First-principles data

A neutral missing Cr atom in SnCr₄Se₈ [F4̄3m, cubic] (26-atom simulation cell, with respect to the elemental phases) was studied in DFT (LDA) (remark: doubtful: it includes the strain energy of another functional's geometry), where its formation energy E_f equals 2.01 eV.